O6SeTe (C2, monoclinic), isolated sheet, 1-layer slab by r2SCAN+D3(BJ) => average nearest-neighbor distance ⟨d_NN⟩ 1.834 Å, geometric thickness (center to center of the outermost atoms) 2.103 Å, unit-cell edge length a 4.958 Å
N3Ti2Zr(001) (Immm, orthorhombic), thickness t = 9.3 Å by DFT-PBEsol (remark: doubtful: it includes the strain energy of another functional's geometry) => surface energy γ 3.09 J m⁻²
ClFHNa(11-20) (R3m, rhombohedral), thickness t = 10.2 Å by DFT-r2SCAN => surface energy γ 0.14 J m⁻²
ordered Ga0.5Al0.5BN2(010) (Cm, monoclinic), thickness t = 5.7 Å by PBE+D3(BJ) (remark: doubtful: it includes the strain energy of another functional's geometry) => surface energy γ 1.53 J m⁻²
CoIrRu(11-20) (P3m1, trigonal), thickness t = 5.3 Å by DFT (LDA) => total magnetic moment per atom 0.44 μB/atom
AgCoCu (P21/m, monoclinic) by DFT-PBE => minimum nearest-neighbour distance 2.364 Å
AlAsGa2P2 (P3m1, trigonal) by DFT (LDA) => calculated widest band gap in the vicinity of the Fermi level 1.335 eV, calculated E_LUMO − E_HOMO 1.335 eV
HgLiNa (P-6m2, hexagonal), neutral antisite Li on the Hg sublattice, 36-atom simulation cell by DFT-PBE => average nearest-neighbor outward relaxation at the defect site 0.037 Å, maximum displacement of a host atom from its unrelaxed position 0.721 Å
ordered AlSe0.5S0.5(100) (Pmn21, orthorhombic), thickness t = 9.4 Å by DFT-PBE => E_vac − E_VBM 5.18 eV
2H-NbS2, isolated sheet, 1-layer slab by rSCAN => density of electronic states g(E) within roughly 0.2 eV on either side of the Fermi level 0.854 states/eV per atom
ε-InSe by rSCAN (remark: doubtful: it includes the strain energy of another functional's geometry) => heat of formation -0.67 eV per atom [experiment: InSe (phase not stated): formation enthalpy -28.2 kcal/mol, or -0.611 eV/atom (298 K, combustion calorimetry)]
AlAs5Ga3In2Sb (Cm, monoclinic) by DFT-PBEsol => calculated E_g 0.00 eV